We ran DFT-r2SCAN on VMoAs2 [P-3m1] and found that its electrical resistivity at 300 K is 35.8 micro-ohm cm.
We ran DFT-PBEsol on ZrPd2Mg [P6_3/mmc] and found that its electrical resistivity at 300 K is 24.2 micro-ohm cm.
We ran DFT-r2SCAN on HfTiCu [I4mm] and found that its electrical resistivity at 300 K is 33.8 micro-ohm cm.
We ran DFT-PBEsol on PtPd [I4_1/amd] and found that its electrical resistivity at 300 K is 12.6 micro-ohm cm.